Task: estimate the HSE06 hybrid DFT result for MnNi2In3 (space group P4/mmm).
Answer: density of states within about 0.4 eV of the Fermi level 0.296 states/eV per atom and largest spin moment on one atom 4.383 μB

Q: What does PET-OMat-S (machine-learned potential) give for PbCdSn2S4 (space group Imma)?
A: The bulk modulus is 55 GPa.

Task: estimate the MACE-MPA-0 (machine-learned potential) result for Y2V2O7 (space group Fd-3m) (at 6 GPa).
Answer: volume 11.5 Å³/atom

Q: What does AM05 give for Mn₂WVTa₄ (space group P4/mmm, No. 123)?
A: The density of states within about 0.2 eV of the Fermi level is 0.634 states/eV per atom.

Q: What does HSE06 hybrid DFT give for Ta3W5 (space group R32)?
A: The calculated band gap is 0.00 eV.

Task: estimate the r2SCAN meta-GGA result for Sc3As2Se (space group C2/c).
Answer: density of states within about 0.4 eV of the Fermi level 0.336 states/eV per atom and energy relative to the Immm order -0.268 meV/atom

Q: What does DFT (PBEsol) give for Ti (space group R-3m) (-0.8% uniaxial strain along [1-100])?
A: The density of states within about 0.2 eV of the Fermi level is 1.233 states/eV per atom, the mean Fermi velocity is 2.747 10⁵ m/s, the energy relative to the unstrained cell is 0.463 meV/atom and the uniaxial stress, positive in tension is -0.933 GPa.

Task: estimate the HSE06 hybrid DFT result for Tl₂AuAgTe₈ (space group P-1, No. 2).
Answer: volume 32.2 Å³/atom

Q: What does PET-MAD-S 1.6 (machine-learned potential) give for SnCdSTe (space group P4/mmm, No. 123)?
A: The volume is 26.6 Å³/atom.

Q: What does DFT-LDA give for C₇H₃F₂Bi (space group P2₁/m, No. 11) (remark: doubtful: it includes the strain energy of another functional's geometry)?
A: The formation energy is -0.08 eV/atom.

Task: estimate the r2SCAN meta-GGA result for SiC₂N₄ (space group Pn-3m, No. 224) ((001) biaxial strain, ε = +3%) (remark: doubtful).
Answer: electron effective mass 0.77 m_e

Q: What does r2SCAN+rVV10 give for C₆H₈N₃S₅Re (space group P-1, No. 2) (remark: doubtful: it includes the strain energy of another functional's geometry)?
A: The formation energy is -0.17 eV/atom.

Task: estimate the PET-OMat-S (machine-learned potential) result for Fe5Si (space group P-3m1) (+1% biaxial strain in the (0001) plane).
Answer: volume 11.3 Å³/atom

Task: estimate the r2SCAN meta-GGA result for Tl₃ZnAsSe₄ (space group P1, No. 1).
Answer: volume 29.2 Å³/atom

Task: estimate the HISS result for AuYBa₂O₆ (space group P4/mmm, No. 123) (P4/mmm-type order, 67% pairs of dissimilar atoms) (remark: doubtful: it includes the strain energy of another functional's geometry).
Answer: energy relative to the Fm-3m order 135.0 meV/atom

Q: What does r2SCAN meta-GGA give for Ni₂Np (space group R-3m, No. 166)?
A: The formation energy is -0.26 eV/atom.

Q: What does WC give for YScO3 (space group Pnma) (+1.5% uniaxial strain along [100])?
A: The calculated band gap is 4.38 eV.
When YScO3 (amorphous) is measured, the band gap is 6.0 eV (film).

Q: What does DFT (PBEsol) give for Ti2MnPt2CoAl2 (space group C222) (P-4m2 order)?
A: The lattice constant a is 5.960 Å, the lattice constant b is 5.985 Å, the lattice constant c is 6.053 Å, the density is 10.06 g/cm³ and the mean distance to the nearest neighbour is 2.592 Å.

Task: estimate the HSE06 hybrid DFT result for Pd4AgGa (space group Cmmm) (remark: without LO-TO splitting).
Answer: highest zone-center phonon 221 cm-1

Task: estimate the AM05 result for Mn₂Ag₂NiO₆ (space group R3, No. 146) (at 4 GPa).
Answer: largest spin moment on one atom 2.578 μB

Q: What does MS-PBEl give for AuAgEu₂As₂ (space group P-6m2, No. 187)?
A: The magnetic moment is 2.33 μB/atom.

Q: What does DFT (PBEsol) give for Cr₇Se₈ (space group C2/m, No. 12)?
A: The density of states within about 0.4 eV of the Fermi level is 0.635 states/eV per atom, the spin polarisation near the Fermi level is 28.34 % and the largest spin moment on one atom is 3.095 μB.

Q: What does HSE06+D3 give for B2Br3I3 (space group Pm) (at 6 GPa)?
A: The volume is 26.0 Å³/atom.

Q: What does r2SCAN meta-GGA give for Ca₂Cs₂H₂Cl₃F (space group Cmcm, No. 63)?
A: The energy relative to the Fmmm order is -1.942 meV/atom.